Simulation summary

reaction Mo(PhEt)2* → Mo(PhEt)* + PhEt* on Mo(110) precovered with 4.6 NH per nm², 1.75 nm² cell, PhEt: ethylbenzene / r2SCAN+rVV10//rev-vdW-DF2 (remark: the same calculation in rev-vdW-DF2 missed its lab check on clean surfaces' barriers; the path may rise further; only an estimate, as no saddle converged) / activation barrier from the adsorbed reactant: 1.11 eV
ionization of [Ti(C2H4NO2)2(OH)2] in water to its conjugate base [TiO(C2H4NO2)2(OH)]⁻ and H⁺, ligand, in any protonation state: glycinate / ωB97M-V/SMD//B3LYP-D4 with no outer waters and a literature proton hydration energy (remark: this method missed its lab check; the method's mean absolute error on like measurements is 4.1 log units) / pKa at 25 °C: 5.4 / standard Gibbs energy of reaction at 25 °C: 31.0 kJ/mol